Simulation summary

Calculations on gaseous NFCl2 (name: dichlorofluoroamine) with ωB97X-D3(BJ) yield a N–F interatomic distance of 1.393 Å, a N–Cl interatomic distance (central atom to ligand) of 1.736 Å, an angle Cl-N-Cl of 108 deg and a θ(Cl–N–F) of 105 deg.

Calculations on gaseous NF2Cl with PBE0-D3(BJ) yield a d(N-F), centre to ligand of 1.370 Å, a d(N-Cl), centre to ligand of 1.753 Å, a central N atomic charge from intrinsic atomic orbitals of 0.29 e and a Bader charge of the central N atom of 0.52 e.